{"compound": "GaAlBP3", "space_group": "P3m1", "method": "PET-MAD-S 1.6 (machine-learned potential)", "lowest optical phonon at the zone centre (negative if imaginary) [cm⁻¹]": 63.69}
{"compound": "Cu₂Ag₅In₃", "space_group": "Pm, no. 6", "system": "at 3 GPa", "method": "PET-MAD-S 1.6 (machine-learned potential)", "volume [Å³ per atom]": 18}
{"compound": "YbMn2SbBi", "space_group": "P3m1", "system": "-0.8% uniaxial strain along [0001]", "method": "DFT (PBEsol)", "lattice constant a [Å]": 4.404, "lattice constant c [Å]": 7.281, "density [g/cm³]": 8.332, "mean distance to the nearest neighbour [Å]": 2.734, "shortest distance from Yb to its first shell of neighbours [Å]": 3.112, "longest distance from Yb to its first shell of neighbours [Å]": 3.140}
{"compound": "Ge₃Si₂C₇", "space_group": "Cm, no. 8", "system": "-1.2% biaxial strain in the (100) plane", "method": "DFT (PBE)", "longest distance from Ge to its first shell of neighbours [Å]": 2.647, "strain normal to the (100) plane [%]": 0.078}
{"compound": "TiSiC₂", "space_group": "P3m1, no. 156", "method": "DFT (PBE)", "volume [Å³ per atom]": 12}
{"compound": "ordered Ba₀.₅Ca₀.₅ZrO₃", "space_group": "P4/mmm, no. 123", "method": "HSE06@PBE", "calculated smallest direct gap [eV]": 5.206}
{"compound": "Ba2ZrTiO6", "space_group": "Amm2", "system": "+3% biaxial strain in the (001) plane", "method": "DFT (PBEsol)", "longest distance from O to its first shell of neighbours [Å]": 2.174, "strain normal to the (001) plane [%]": -1.831}
{"compound": "ordered Mg₀.₅Zn₀.₅Te₀.₂₅Se₀.₇₅", "space_group": "R3m, no. 160", "method": "PBE0", "calculated band gap [eV]": 2.2}